Simulation summary

the reaction CH2CCCHCHC* + O* → CHCCCHCHC* + OH* on Ir(211) by RPBE//rev-vdW-DF2 (remark: not checked against measurements) -> reaction energy (each species adsorbed separately) -0.09 eV